DFT results

r2SCAN-D4//ωB97X-D3(BJ) run on the gas-phase dissociative ionization e⁻ + BCl3(NCMe) → BCl3⁺ + MeCN + 2 e⁻, NCMe: acetonitrile (remark: not checked against measurements) finished: thermodynamic threshold (T = 0 K) = 11.48 eV
CCSD(T)//ωB97X-D3(BJ) run on WFCl2 + F⁻ channel of DEA to gaseous WF2Cl2 (remark: not checked against measurements) finished: thermodynamic threshold (T = 0 K) = 1.59 eV
ωB97M-V//ωB97X-D3(BJ) run on gas-phase dissociative ionization e⁻ + n-C5H12 → CH3CH2CH2CH2CH2⁺ (rearranged) + H + 2 e⁻, parent molecule: pentane finished: thermodynamic threshold (T = 0 K) = 11.12 eV
PBE0-D3(BJ)//ωB97X-D3(BJ) run on gas-phase ion-pair formation e⁻ + TeH(OSiMe3) → Te(OSiMe3)⁺ + H⁻ + e⁻ (remark: not checked against measurements) finished: thermodynamic threshold (T = 0 K) = 9.76 eV
r2SCAN-D4//ωB97X-D3(BJ) run on ReF5⁻ formation by electron attachment to gas-phase ReF6 with loss of a neutral fluorine atom (remark: not checked against measurements) finished: thermodynamic threshold (T = 0 K) = 1.44 eV
B2GP-PLYP-D3(BJ)//ωB97X-D3(BJ) run on the gas-phase dissociative ionization e⁻ + TaO(NH2)2 → TaO(NH2)⁺ + NH2 + 2 e⁻ (remark: not checked against measurements) finished: thermodynamic threshold (T = 0 K) = 11.73 eV
PBE0-D3(BJ)//ωB97X-D3(BJ) run on gas-phase dissociative electron attachment e⁻ + Hnacnac → CH3NC(CH3)CHCCH3⁻ + NHMe, parent molecule: N,N'-dimethyl-2,4-pentanediimine (enamine) (remark: not checked against measurements) finished: thermodynamic threshold (T = 0 K) = 3.32 eV
B2GP-PLYP-D3(BJ)//ωB97X-D3(BJ) run on gas-phase dissociative ionization e⁻ + Ru(acac)(CO)2 → Ru(CO)2 + acac⁺ (rearranged) + 2 e⁻, acac: acetylacetonato (remark: not checked against measurements) finished: thermodynamic threshold (T = 0 K) = 12.65 eV
r2SCAN-D4//ωB97X-D3(BJ) run on the gas-phase ion-pair formation e⁻ + AsH2(NEtMe) → AsH(NEtMe)⁺ + H⁻ + e⁻ (remark: not checked against measurements) finished: thermodynamic threshold (T = 0 K) = 8.73 eV
ωB97M-V//ωB97X-D3(BJ) run on gas-phase dissociative ionization e⁻ + MgCl(OMe) → MgCl⁺ + OCH3 + 2 e⁻ (remark: not checked against measurements) finished: thermodynamic threshold (T = 0 K) = 11.66 eV
B2GP-PLYP-D3(BJ)//ωB97X-D3(BJ) run on reaction ReOF5(g) + e⁻ → ReF5⁺(g) + O(g) + 2e⁻ (remark: not checked against measurements) finished: thermodynamic threshold (T = 0 K) = 15.57 eV
B2GP-PLYP-D3(BJ)//ωB97X-D3(BJ) run on gas-phase dissociative ionization e⁻ + IrCp → Ir + Cp⁺ + 2 e⁻ (remark: not checked against measurements; includes a large, rough spin-orbit shift) finished: thermodynamic threshold (T = 0 K) = 11.27 eV